Computed values

At the LDA level, a neutral Ni vacancy in Hf2RhNiCu2Al2 (space group P-4m2) (32-atom cell, from the pure elements) (remark: doubtful: it includes the strain energy of another functional's geometry) shows a formation energy of 2.03 eV.

According to PET-OMat-S (machine-learned potential), a neutral Zn vacancy in Cu9ZnGa2 (space group P4/mmm) (48-atom cell, from the pure elements) has a formation energy of 1.38 eV.

According to PET-MAD-S 1.6 (machine-learned potential), a neutral H interstitial in Ba2HgAsBi (space group Cc) (30-atom cell, from the pure elements) has a formation energy of 0.52 eV.

At the PET-OMat-S (machine-learned potential) level, Al_Ti (q = 0) in cubic AlNiRuTi (space group No. 216) (32-atom cell, from the pure elements) shows a formation energy of 0.00 eV.

At the HSE06+D3(BJ) level, Ti_Pt (q = 0) (site 1 of 2) in monoclinic Pt2TiHfSe8 (space group No. 5) (36-atom cell, from the pure elements) (remark: doubtful: it includes the strain energy of another functional's geometry) shows a formation energy of -2.54 eV.

According to LDA, Vac_Mo (q = 0) (site 1 of 3) in monoclinic VMo3S5Se3 (space group No. 6) (24-atom cell, from the pure elements) (remark: doubtful: it includes the strain energy of another functional's geometry) has a formation energy of 5.59 eV.

According to MACE-MPA-0 (machine-learned potential), V_Mg (q = 0) (site 1 of 2) in orthorhombic AuMg2 (space group No. 62) (24-atom cell, Mg-rich) has a formation energy of 1.08 eV.

At the mBEEF level, O_i (q = 0) in tetragonal Au2Ba5O8 (space group No. 139) (30-atom cell, from the pure elements) shows a formation energy of 0.56 eV.

According to r2SCAN, V_In (q = 0) in orthorhombic In2STe2 (space group No. 43) (30-atom cell, from the pure elements) has a formation energy of 2.34 eV.

At the r2SCAN level, H_i (q = 0) in monoclinic Hf5TiC5N (space group No. 10) (24-atom cell, from the pure elements) shows a formation energy of 1.15 eV.

At the r2SCAN level, V_Se (q = 0) (3-fold site) in monoclinic ThLi2Cs2Se4 (space group No. 12) (27-atom cell, from the pure elements) shows a formation energy of 5.07 eV.

At the vdW-DF level, V_Ta (q = 0) (site 2 of 2) in rhombohedral MoNb2Ta2Se10 (space group No. 160) (45-atom cell, from the pure elements) (remark: doubtful: it includes the strain energy of another functional's geometry) shows a formation energy of 3.45 eV.

According to TM, a neutral He interstitial in AuInSn (space group F-43m) (24-atom cell, from the pure elements) (remark: doubtful: it includes the strain energy of another functional's geometry) has a formation energy of 0.30 eV.

At the PBEsol level, V_Cd (q = 0) (site 2 of 2) in rhombohedral Zn5Cd2S6Te (space group No. 160) (42-atom cell, from the pure elements) shows a formation energy of 3.11 eV.

At the LDA level, Ge_Zn (q = 0) (5-fold site) in tetragonal SnZn3Sr2Ge4 (space group No. 115) (30-atom cell, from the pure elements) (remark: doubtful: it includes the strain energy of another functional's geometry) shows a formation energy of 0.47 eV.

According to MACE-MPA-0 (machine-learned potential), V_N (q = 0) (5-fold site) in orthorhombic MnMg3N3 (space group No. 63) (28-atom cell, from the pure elements) has a formation energy of 1.97 eV.

According to MS-B86bl, V_Si (q = 0) in tetragonal Pd2YbSi2 (space group No. 139) (25-atom cell, from the pure elements) (remark: doubtful: it includes the strain energy of another functional's geometry) has a formation energy of 1.91 eV.

At the HSE06 level, V_C (q = 0) (site 2 of 4) in trigonal MoNb6TaC4 (space group No. 156) (48-atom cell, from the pure elements) (remark: doubtful: it includes the strain energy of another functional's geometry) shows a formation energy of 3.54 eV.

According to r2SCAN, Nb_Pb (q = 0) in tetragonal NbHfPb2O6 (space group No. 107) (30-atom cell, from the pure elements) has a formation energy of 0.57 eV.

At the HSE06 level, Cu_Al (q = 0) (next to 12 Al) in triclinic Al7Cu (space group No. 1) (32-atom cell, Al-rich) (remark: doubtful: it includes the strain energy of another functional's geometry) shows a formation energy of -0.17 eV.

According to r2SCAN+rVV10, Te_S (q = 0) (site 2 of 4) in monoclinic Pb6S4SeTe (space group No. 8) (36-atom cell, from the pure elements) has a formation energy of 0.65 eV.

At the PET-OMat-S (machine-learned potential) level, V_Pd (q = 0) (next to 3 Si) in triclinic Pd3Sr3Si (space group No. 2) (28-atom cell, from the pure elements) shows a formation energy of 1.91 eV.

At the PBEsol level, B_i (q = 0) in tetragonal Ni9TiSc2 (space group No. 123) (48-atom cell, from the pure elements) shows a formation energy of -2.20 eV.

At the HSE06 level, P_V (q = 0) (site 2 of 2) in triclinic VPO4F (space group No. 2) (28-atom cell, from the pure elements) (remark: doubtful: it includes the strain energy of another functional's geometry) shows a formation energy of 3.38 eV.